[PET-OMAD-S (machine-learned potential)] In2PAs [P-4m2], +3.6% shear, axes [110] and [001]: frequency of the lowest Γ-point optical mode (negative values denote imaginary frequencies) = 57.01 cm⁻¹
[rigid-ion Morse (force field)] LiNbO3-type MgTiO3 [R3c]: frequency of the lowest Γ-point optical mode (negative values denote imaginary frequencies) = 210.7 cm⁻¹
[GGA-PBE] FeGa2 [P4/mmm]: frequency of the lowest Γ-point optical mode (negative values denote imaginary frequencies) = 86.79 cm⁻¹
[PBEsol+D3] Zn3SeTe2 [I-4m2]: frequency of the lowest Γ-point optical mode (negative values denote imaginary frequencies) = 47.44 cm⁻¹